| formula | system | theory | a_iso(¹⁴N) [MHz] | ¹⁴N dipolar HFCC A_dip (A∥ = A_iso + 2A_dip) [MHz] | e²Qq/h (¹⁴N) [MHz] | net spin within the atom's Voronoi cell [electrons] |
|---|---|---|---|---|---|---|
| β-trisilicon tetranitride | N vacancy, charge 0, spin 1/2, on the N site with 3 Si at a mean 1.73 Å, about Cs symmetry, nucleus: N with 3 Si at 1.73 to 1.76 Å, 4.25 Å from the atom with the most spin, mean of 2 alike | DD-PBE0 on HSE06 geometries | 7.21 | 1.02 | -2.42 | 0.021 |